First-principles data

Zn2AgCu3Sr4 in Cm
functional: PBEsol
avg. distance from Cu to its 3 NNs: 2.523 Å
avg. distance from Ag to its 3 NNs: 2.751 Å

IrCs4O4 in C2/m, (010) face, 6.7 Å thin film
functional: LDA
magnetic moment per atom: 0.3 μ_B/atom

TiRu5Si4 in P4/mmm
functional: PBEsol
C33: 473.8 GPa
C44: 82.96 GPa
Poisson's ratio (Voigt–Reuss–Hill average): 0.315
polycrystalline longitudinal sound velocity: 6.923 km s⁻¹
polycrystalline shear wave velocity: 3.600 km s⁻¹
θD from the mean sound velocity: 514.6 K

Hf3TiN in Amm2
functional: PET-OMAD-S (machine-learned potential)
E_f: -0.8 eV per atom

Ca3Ga4Si2, (110) film, about 8 Å thick (on the ordered crystal's own axes), with Li for the outermost Ca
functional: HSE06
calculated energy band gap: 0.0 eV

Ga7Au2Ca3 in C2/m
functional: HSE06
average DOS within approximately ±0.4 eV of the Fermi level: 0.297 states/eV per atom

TiHf4N4 in I4/m, (001) face, 4.5 Å thin film
functional: r²SCAN
average distance from each atom to its closest neighbor: 2.151 Å
film thickness (nucleus to nucleus): 2.390 Å
minimum nearest-neighbour distance: 2.142 Å

AlInTi2 in P4/mmm, niobium substituting for titanium (NbTi), substituted fraction x = 1/16
functional: PET-OMAD-S (machine-learned potential)
substitution energy: 0.3 eV

Ag4Ba2SbAs3 in C222, germanium substituting for arsenic (GeAs) (5-fold site), substituted fraction x = 1/9
functional: r²SCAN
average DOS within approximately ±0.4 eV of the Fermi level: 0.322 states/eV per atom

SnY2C in R-3m, neutral vacant tin site (VSn), supercell of 28 atoms
functional: r²SCAN
remark: doubtful: the result may have an error that comes from the set-up or the analysis
mean radial shift ⟨Δr⟩ of the defect's first neighbours (negative if inward): -0.114 Å

HgK2GeI6 in R3, cadmium substituting for mercury (CdHg), substituted fraction x = 1/4
functional: r²SCAN
unit cell dimension a: 8.323 Å
c-axis length: 22.04 Å
⟨dNN⟩ (dopant site, 3-fold coordination): 2.875 Å
relative variation of the volume per atom: -4.614 %

Pt3Ge2 in Cmcm
functional: r²SCAN
average DOS within approximately ±0.4 eV of the Fermi level: 0.366 states/eV per atom

CdAg2SiS3Se in Cm
functional: HISS+SOC
calculated min. direct gap: 2.462 eV
hole effective mass (harmonic mean over directions): 0.931 m_0

InAgPd2Sc4 in R-3m, neutral interstitial hydrogen (H_i), 32-atom supercell, elemental reference states
functional: PBEsol
E_f: -0.3 eV

AlIn3P2As2 in Fmm2
functional: r²SCAN
θD from the mean sound velocity: 307.6 K

CdScCsBr6 in P312
functional: r²SCAN
remark: doubtful: it includes the strain energy of another functional's geometry
E_f: -1.8 eV per atom